Calculated properties

| crystal | symmetry | system | functional | result | experiment |
|---|---|---|---|---|---|
| V₃Co₄Ge₂Si₂ | Immm | - | HISS | atomic volume 12 Å^3/atom | - |
| NbMoS2Se2 | R3m | - | SG4 | near-Fermi-level density of states (DOS, window half-width ≈ 0.2 eV) 0.469 states/eV per atom | - |
| MnAgIn₂Te₄ | I4̄2m | +3% biaxial strain parallel to (001), zero out-of-plane strain | r²SCAN | magnetic moment 0.5 μB per atom | - |
| Mn2Au4Cu3 | C2/m | - | PBEsol+DMFT | calculated energy gap 0.0 eV | - |
| Fe₅Al | C2/m | FM | r²SCAN | near-Fermi-level density of states (DOS, window half-width ≈ 0.2 eV) 0.669 states/eV per atom; spin polarization around the Fermi energy -46.10 %; largest local spin magnetic moment μ_spin 2.687 μ_B | - |
| L12 Ni₃Si | - | - | HSE | calculated energy gap 0.0 eV | band gap = 0 eV (metallic, no gap) |
| InGaAl₅P₇ | R3m | (0001) in-plane biaxial strain of +2% | revPBE0 | atomic volume 22 Å^3/atom | - |
| HgCd3Se2Te2 | P3m1 | - | MS0 | atomic volume 32 Å^3/atom | - |